First-principles data

* AgI (Fm-3m, #225): DFT (PBEsol) theoretical Eg 0.38 eV; vs experimental value: AgI (phase not stated): band gap 2.78 eV
* Ir2CoAl (P3m1, #156): DFT (PBE) average DOS within approximately ±0.2 eV of the Fermi level 1.111 states/eV per atom, ⟨vF⟩ 2.709 10⁵ m/s, degree of spin polarisation around EF -7.64 %, maximum atom-resolved spin moment 1.079 μ_B
* Al2CS (R3m, #160), uniaxially strained by -1% along [1-100]: DFT (PBE) mean atomic volume 15.7 Å^3/atom
* SnO, 2D sheet, uniaxial strain of +4% in the sheet plane, transverse to the shortest primitive vector, no Poisson relaxation: HSE06@PBE theoretical Eg 3.32 eV
* Ca7FePt2O12 (R32, #155): PBE+U mean atomic volume 12.9 Å^3/atom
* RuNbO4 (Cmmm, #65): MACE-MPA-0 (machine-learned potential) arithmetic mean of the Voigt and Reuss shear moduli 58.85 GPa, isotropic Young's modulus in the Voigt–Reuss–Hill (VRH) scheme 161.0 GPa
* ThCr2Si2-type BaRu2As2: DFT-LDA mean atomic volume 20.3 Å^3/atom
* RuNiGe4 (R-3m, #166): DFT (PBEsol) average DOS within approximately ±0.2 eV of the Fermi level 0.483 states/eV per atom
* MgH4ZnO4 (P2/m, #10), (100) biaxial strain, ε = +1.2%: HSE06@PBE theoretical Eg 4.97 eV
* Ta2O5 (Pbam, #55): SevenNet-0 (machine-learned potential) ΔHf -2.82 eV/atom; vs experimental value: Ta2O5 (phase not stated): formation enthalpy -3.0933 eV/atom
* Ta3Nb3C2N4 (P-3m1, #164): MACE-MPA-0 (machine-learned potential) elastic tensor component C11 449.8 GPa, elastic tensor component C12 298.5 GPa, elastic tensor component C13 281.1 GPa, elastic tensor component C33 407.8 GPa, elastic tensor component C44 26.49 GPa
* AlB3N2P2 (P3m1, #156): r2SCAN+D3(BJ) unit cell dimension a 2.604 angstrom, unit-cell parameter c 14.77 angstrom, ρ 2.861 g cm⁻³, mean nearest-neighbour (NN) spacing 1.841 angstrom, minimum distance from P to its nearest neighbors 2.027 angstrom, maximum distance from P to its first-shell neighbors 2.056 angstrom